Calculations on the band of the O-H stretch of hydrogen-bonded OH bonded to two Hf (one mode per cell) at the reacting site after the step O-H* + ZrCl4 → O-ZrCl3* + HCl on hydroxylated m-HfO2(-111) surface (OH coverage: 2.3 nm⁻² terminal, 2.3 nm⁻² bridging) (lateral cell size 1.3 nm²) with r2SCAN+rVV10 (remark: the product may have lower forms) yield a mean length of the stretching bonds of 1.000 Å, a Cartesian force constant between the bond's two atoms (along the bond) of 33.2 eV/Å² and a hydrogen-bond length from H to O of 1.72 Å.
With rev-vdW-DF2, we obtain for the band of the N-H stretch of hydrogen-bonded NH2 bonded to Al (one mode per cell) at the reacting site before the step N-H* + N-Hf(NH2)3* → (N)2Hf(NH2)2* + NH3 (earlier: HfCl4 binds at N-H and loses Cl as HCl, then NH3 replaces the grafted group's Cl with NH2, releasing HCl (three times)) on AlN(10-10) with 1 ML NH2 atop surface Al and 1 ML H atop surface N (one per site) (lateral cell size 0.9 nm²) a mean length of the stretching bonds of 1.030 Å.
Calculations on the band of the Mo-Si stretch of Si bonded to Mo and three Si (mixed with the motion of the slab's own bonds; one mode per cell) at the reacting site after the step Si-H* + Mo(NtBu)2(NMe2)2 → Si-Mo(NtBu)2(NMe2)* + HNMe2 on 2×1-reconstructed (100) face of silicon with one hydrogen atom chemisorbed on every dimer atom (lateral cell size 1.2 nm²) with rev-vdW-DF2 (remark: the product may have lower forms) yield a mean length of the stretching bonds of 2.624 Å.
With rev-vdW-DF2, we obtain for the band of the Hf-O stretch of OH bonded to Hf (mixed with the motion of the slab's own bonds; the higher in wavenumber of 2 such; one mode per cell) at the reacting site before the step O-Hf(C5H5)(OH)2* + H2O → O-Hf(OH)3* + CpH (earlier: HfCp(NMe2)3 binds at O-H and loses NMe2 as HNMe2, then H2O replaces the grafted group's NMe2 with OH, releasing HNMe2 (twice)) on α-cristobalite SiO2(101) surface with 4.9 single silanol groups per nm² (lateral cell size 1.6 nm²) a mean length of the stretching bonds of 1.949 Å.